We ran r2SCAN+rVV10 on K2NbOBr5 in Imm2 and found that its E_f is -1.73 eV atom⁻¹.
When α-BaCu2Se2 is calculated with r2SCAN+rVV10, the electron effective mass is 0.38 m_e.
We ran r2SCAN on BaAg5 in P6/mmm and found that its total magnetic moment per atom is 0.00 μB/atom.
We ran Boltzmann equation in r2SCAN on calcite lutetium orthoborate in R-3c (temperature: 300) and found that its average lattice thermal conductivity at room temperature (r2SCAN) is 8.8 W/(m·K), its lattice thermal conductivity along the least conductive direction at room temperature (BTE, r2SCAN) is 8.55 W/(m·K), its max-to-min anisotropy ratio of the phonon thermal conductivity at room temperature from r²SCAN BTE calculations is 1.10, its ⟨Γ/ω⟩ (phonon BTE, r2SCAN, 300 K) is 1.7 % and its wave-like tunneling fraction of the lattice thermal conductivity at room temperature from the Boltzmann transport equation with r2SCAN is 3 %.